Calculated properties

* Sr2HfRuO6 (No. 12): DFT-PBE atomic volume 13 Å3/atom